| Compound | System | Functional | Remark | Bond dissociation energy (BDE) at 0 K [eV] |
|---|---|---|---|---|
| reaction MoF3(g) → MoF2(g) + F(g) | - | CCSD(T)//ωB97X-D3(BJ) | not checked against measurements | 5.42 |
| the gas-phase dissociation GeFBr3 → GeBr3 + F | - | ωB97M-V//ωB97X-D3(BJ) | not checked against measurements | 4.92 |
| the gas-phase dissociation RhMe2 → RhMe + CH3 | - | B2GP-PLYP-D3(BJ)//ωB97X-D3(BJ) | not checked against measurements; a ground state's spin is unsure | 2.38 |
| the gas-phase dissociation BHF2 → BHF + F | - | r²SCAN-D4//ωB97X-D3(BJ) | not checked against measurements | 7.25 |
| reaction AlFI2(g) → AlFI(g) + I(g) | - | CCSD(T)//ωB97X-D3(BJ) | not checked against measurements | 3.38 |
| reaction BH(PH3)(g) → B(PH3)(g) + H(g) | - | B2GP-PLYP-D3(BJ)//ωB97X-D3(BJ) | not checked against measurements; a ground state's spin is unsure | 3.92 |
| the gas-phase dissociation ZnMe(tBu) → Zn(tBu) + CH3 | - | ωB97M-V//ωB97X-D3(BJ) | not checked against measurements | 2.99 |
| gas-phase dissociation SiMe2(iBu) → SiMe2 + iBu | - | r²SCAN-D4//ωB97X-D3(BJ) | not checked against measurements | 2.66 |
| reaction MnOBr2(g) → MnBr2(g) + O(g) | - | CCSD(T)//ωB97X-D3(BJ) | not checked against measurements; some of this molecule's thresholds have a large triples correction; spin-contaminated | 2.39 |
| the gas-phase dissociation LaH2(OH) → LaH2 + OH | - | PBE0-D3(BJ)//ωB97X-D3(BJ) | not checked against measurements | 5.26 |
| unimolecular gas-phase decomposition of CH2SH to CH2 + SH | parent molecule: sulfanylmethyl radical | ωB97M-V//ωB97X-D3(BJ) | not checked against measurements | 3.86 |
| gas-phase dissociation SiMe2I → SiMeI + CH3 | - | ωB97M-V//ωB97X-D3(BJ) | not checked against measurements | 2.32 |
| gas-phase dissociation InCpMe2 → InMe2 + Cp | - | B2GP-PLYP-D3(BJ)//ωB97X-D3(BJ) | not checked against measurements | 2.70 |
| the gas-phase dissociation W(CO)5(NCMe) → W(CO)5 + MeCN | NCMe: acetonitrile | B2GP-PLYP-D3(BJ)//ωB97X-D3(BJ) | not checked against measurements | 1.64 |
| reaction BrF4(g) → BrF3(g) + F(g) | - | B2GP-PLYP-D3(BJ)//ωB97X-D3(BJ) | not checked against measurements | 1.04 |
| reaction SiOF(OH)(g) → SiF(OH)(g) + O(g) | - | PBE0-D3(BJ)//ωB97X-D3(BJ) | not checked against measurements | 5.36 |